Computed values

the reaction SiC* → C* + Si* on Si-terminated PtSi(011) (axes b < a < c) was studied in rev-vdW-DF2, where its C-Si distance in the transition state (breaking bond) equals 2.70 Å, its magnitude of the transition state's imaginary frequency (rigid slab) equals 172 cm-1, its net Bader charge on the adsorbate in the transition state equals -1.07 e and its zero-point correction to the forward barrier equals -0.05 eV.
Within rev-vdW-DF2, splitting of an adsorbed SiC species into atomic C and atomic Si, both adsorbed on Ir(111) is found to have a C-Si distance in the transition state (breaking bond) of 2.35 Å, a magnitude of the transition state's imaginary frequency (rigid slab) of 147 cm-1, a net Bader charge on the adsorbate in the transition state of 0.35 e and a zero-point correction to the forward barrier of -0.01 eV.
the reaction SiF2CH3* → CH3* + SiF2* on Si-terminated C49-TiSi2(021) (axes a < c < b) was studied in rev-vdW-DF2, where its C-Si distance in the transition state (breaking bond) equals 2.13 Å, its magnitude of the transition state's imaginary frequency (rigid slab) equals 213 cm-1, its net Bader charge on the adsorbate in the transition state equals -0.49 e and its zero-point correction to the forward barrier equals -0.04 eV.
the reaction SiCl2CH2CHCH2* → CH2CHCH2* + SiCl2* on Si-terminated IrSi(011) (axes b < a < c) was studied in rev-vdW-DF2, where its C-Si distance in the transition state (breaking bond) equals 2.45 Å, its magnitude of the transition state's imaginary frequency (rigid slab) equals 196 cm-1, its net Bader charge on the adsorbate in the transition state equals -0.05 e and its zero-point correction to the forward barrier equals -0.01 eV.